First-principles data

V₆N₇ (P-6m2) | r²SCAN (remark: the magnetic order is undecided) | net spin moment 0.07 μ_B/atom
Mn2O3 (C2/c) | HSE06 | net spin moment 0.00 μ_B/atom
La₃ScMo₈Al₁₆ (I4/mmm) | r²SCAN | net spin moment 0.00 μ_B/atom
CoVO₄ (Cmcm) | r²SCAN | net spin moment 0.00 μ_B/atom
KBa₁₂Sr₃Ir₈Ta₈O₄₈ (F-43m) | r²SCAN | net spin moment 0.00 μ_B/atom
CsTh₂Sb₃ (P2₁/m) | r2SCAN+rVV10 | net spin moment 0.00 μ_B/atom
O1-CoO₂ | r2SCAN+U+rVV10 (remark: the magnetic order is undecided) | net spin moment 0.00 μ_B/atom
Li₂Al₂SeS₃ (C2) | r²SCAN | net spin moment 0.00 μ_B/atom
KBa₁₅Fe₈S₃₂ (Cm) | r2SCAN+rVV10 | net spin moment 0.00 μ_B/atom
Zn₆PtO₈ (Pnnm) | HSE06 | net spin moment 0.00 μ_B/atom
KSr₂Ti₃ON₅ (P4/nmm) | r²SCAN | net spin moment 0.00 μ_B/atom
CrHf₂N₄ (P6₃/mmc) | r²SCAN (remark: the magnetic order is undecided) | net spin moment 0.27 μ_B/atom
KPtCuC₄ (Cmme) | r2SCAN+rVV10 | net spin moment 0.00 μ_B/atom
BaGdO₂ (R-3m) | r²SCAN | net spin moment 0.00 μ_B/atom
Os3Ga2Ge3 (P-4n2) | r²SCAN | net spin moment 0.00 μ_B/atom
ZrTcN₃ (Cmcm) | r²SCAN | net spin moment 0.00 μ_B/atom